## Ta6NbVP8 in Pmm2, (212) surface plane
GGA-PBEsol results
surface energy σ: 2.50 J/m2

## Zn2Ta3O5N3 in Cmc21, (021) surface plane
GGA-PBEsol results
remark: may be polar
surface energy σ: 0.81 J/m2

## BaSrCaH4F2 in I4mm, (103) surface plane
r²SCAN results
surface energy σ: 0.33 J/m2

## Ac2MgGeO6 in R-3, (11-20) surface
r²SCAN results
surface energy σ: 1.35 J/m2

## Bi8Ge3O18 in P1, (102) surface
r²SCAN results
remark: perhaps lowered by a distortion
surface energy σ: 0.38 J/m2

## Lu2Zn6Th2O6S7 in P3m1, (01-12) surface
r²SCAN results
remark: may be polar
surface energy σ: 0.82 J/m2

## Mg3Cu2 in P4132, (210) surface
DFT-LDA results
surface energy σ: 1.08 J/m2

## NaBaSnTaO6 in F-43m, (210) surface
r²SCAN results
remark: may be polar
surface energy σ: 1.58 J/m2

## LiAlB8 in Pmn21, (001) surface plane
r²SCAN results
surface energy σ: 2.38 J/m2

## KTaTeO6 in Imma, (211) surface
r²SCAN results
remark: may be polar
surface energy σ: 1.11 J/m2

## LuNi3B2 in Cmmm, (011) surface, no spin
r²SCAN results
surface energy σ: 2.30 J/m2

## Zr2Fe3Ni in P1, (100) surface plane
r²SCAN results
surface energy σ: 2.39 J/m2

## Na3PtAg2Sn3 in P-62m, (10-10) surface
r²SCAN results
surface energy σ: 0.54 J/m2

## TlCuMg24Cd6S32 in P-43m, (110) surface plane
r²SCAN results
remark: may be polar
surface energy σ: 0.62 J/m2

## La2NiGa2 in Cmcm, (150) surface plane, NSP calculation
r²SCAN results
surface energy σ: 0.93 J/m2

## TaW2B3 in Cmcm, (101) surface plane
r²SCAN results
surface energy σ: 2.69 J/m2

## NiCuZn2 in Fm-3m, (111) surface plane, NSP calculation
r²SCAN results
surface energy σ: 1.63 J/m2

## Fe5CoGe6 in P2/m, (001) surface plane
r²SCAN results
surface energy σ: 1.28 J/m2

## Sc2SiSb in Cmcm, (010) surface plane
r²SCAN results
surface energy σ: 0.43 J/m2

## Tl2Se2O7 in C2/c, (100) surface plane
r2SCAN+rVV10 results
surface energy σ: 0.22 J/m2

## Sr24HfOsW6N32 in P1, (001) surface plane
r²SCAN results
remark: may be polar
surface energy σ: 0.90 J/m2

## KHTe2O6F2 in P1, (-113) surface plane
r2SCAN+rVV10 results
surface energy σ: 0.57 J/m2

## Pt4Cu2ZnAl in P4/mmm, (001) surface
r²SCAN results
surface energy σ: 1.91 J/m2

## Al5Si18C20PN4 in Pm, (110) surface plane
r²SCAN results
remark: may be polar
surface energy σ: 3.06 J/m2